| crystal | system | functional | remark | result |
|---|---|---|---|---|
| β-Si3N4(0001) surface bearing 6.0 NH2 and 6.0 NH per nm², with adsorbed Mo(CO)6 | coverage 0.67 per nm², intact | RPA+rSE@PBEsol//r2SCAN+rVV10 | not checked against measurements | adsorbate binding energy Eb (more negative = stronger binding) -0.42 eV |
| BHF2 adsorbate on Ru(0001) | - | optB88-vdW//rev-vdW-DF2 | the same calculation in rev-vdW-DF2 missed its lab check | adsorption energy ΔE_ads (exothermic negative) -0.91 eV; formation energy relative to HF(g), BH3(g) and H2(g) -3.91 eV |
| clean Si-Co-Si trilayer-terminated CoSi2(111) with adsorbed MoF6 | coverage 0.91 per nm², intact | rev-vdW-DF2 | not checked against measurements; partly dissociated, with a bond stretched by over 18%; distant slab atoms move, so it may depend on the cell's size; at best metastable, as a reacted form is lower in r2SCAN+rVV10 | adsorbate binding energy Eb (more negative = stronger binding) -1.88 eV |
| (3-aminopropyl)triethoxysilane adsorbed on amorphous SiO2 with 2.1 OSiMe3 and 2.1 OH per nm² | coverage 0.69 per nm², intact | RPBE-D3//r2SCAN+rVV10 | not checked against measurements; distant slab atoms move, so it may depend on the cell's size; one small patch, and a learned potential made the glass; the surface is metastable, as it has a lower form | adsorbate binding energy Eb (more negative = stronger binding) -1.26 eV |
| CH3C(CH3)C(CH3)CH3 adsorbed on CsCl-type RuSi(110) with Ru/Si termination | - | rev-vdW-DF2 | this method missed its lab check | adsorption energy ΔE_ads (exothermic negative) -0.77 eV; energy of formation from CH4(g) and H2(g) 3.71 eV |
| Mo((CH3)3CN)2(N(CH3)2)2 adsorbed on Si-terminated Mo5Si3(110) | - | RPBE//rev-vdW-DF2 | the same calculation in rev-vdW-DF2 missed its lab check; some starts fell apart, so it may be short-lived | adsorption energy ΔE_ads (exothermic negative) 0.24 eV; reaction energy to form it from solid molybdenum and gaseous CH4, NH3 and H2 13.23 eV |
| HF on aminated monoclinic HfO2(001) bearing 3.8 nm⁻² bridging NH2 and 3.8 nm⁻² bridging OH | coverage 0.95 per nm², intact | RPBE-D3//r2SCAN+rVV10 | not checked against measurements; the surface is metastable, as it has a lower form; at best metastable, as a reacted form is lower in r2SCAN+rVV10 | adsorbate binding energy Eb (more negative = stronger binding) -0.39 eV |
| AlF adsorbate on Mo(111) | - | r2SCAN+rVV10//rev-vdW-DF2 | the same calculation in rev-vdW-DF2 missed its lab check | adsorption energy ΔE_ads (exothermic negative) -3.73 eV; reaction energy of formation from solid aluminum, gaseous HF and gaseous H2 -3.28 eV |
| AlMe2Cl adsorbed on fluorinated bixbyite In2O3(111), with 10.1 F per nm² | coverage 0.56 per nm², intact | rev-vdW-DF2//r2SCAN+rVV10 | not checked against measurements; one of several forms of this termination; counts from the monomer, though the vapour can be largely dimers; a bond of the surface opens | adsorbate binding energy Eb (more negative = stronger binding) -2.15 eV |
| aniline adsorbed on bare α-MoO3(010) | coverage 0.77 per nm², intact | RPBE-D3//r2SCAN+rVV10 | the gap nearly closes, so it's sensitive to the cell and method | adsorbate binding energy Eb (more negative = stronger binding) -0.71 eV |
| C2H6 on the fully Si–CH3 terminated Si(111) surface | coverage 0.87 per nm², intact | HSE06-D3//r2SCAN+rVV10 | not checked against measurements | adsorbate binding energy Eb (more negative = stronger binding) -0.17 eV |
| atomic Cl adsorbed on Si-terminated tetragonal MoSi2(112) precovered with 3.2 CH per nm² | 1.24 nm² cell | rev-vdW-DF2 | this method missed its lab check on clean surfaces | adsorption energy ΔE_ads (exothermic negative) -4.00 eV; change in adsorption energy relative to the clean surface (positive = weaker binding) -0.22 eV |